Computed values

Within r2SCAN+rVV10, calcium and hafnium co-doped Al0.75Sc0.25N, hexagonal BN-like polymorph with planarity enforced, 4.17% and 4.17% of cation sites respectively (zero stress, one Al32Sc12Hf2Ca2N48 special quasirandom structure (SQS)) is found to have an Al effective coordination number of 4.5, a mean bond length around Al of 1.974 angstrom, a Hf effective coordination number of 4.8, a mean bond length around Hf of 2.083 angstrom, a Sc effective coordination number of 4.8 and a mean bond length around Sc of 2.115 angstrom.
Within r2SCAN+rVV10, rock salt Al0.67Sc0.33N with P on 2.08% of the anion sites (stress-free, one quasi-random Al32Sc16PN47 cell) is found to have an Al effective coordination number of 5.7, a mean bond length around Al of 2.064 angstrom, a Sc effective coordination number of 5.8, a mean bond length around Sc of 2.174 angstrom, a N effective coordination number of 5.7 and a mean bond length around N of 2.094 angstrom.
calcium and tin co-doped AlN, hexagonal BN-like polymorph with planarity enforced, 8.33% and 8.33% of cation sites respectively (zero stress, one Al40Ca4Sn4N48 special quasirandom structure (SQS)) was studied in r2SCAN+rVV10, where its Al effective coordination number equals 4.4, its mean bond length around Al equals 1.958 angstrom, its Ca effective coordination number equals 4.9, its mean bond length around Ca equals 2.223 angstrom, its Sn effective coordination number equals 4.8 and its mean bond length around Sn equals 2.086 angstrom.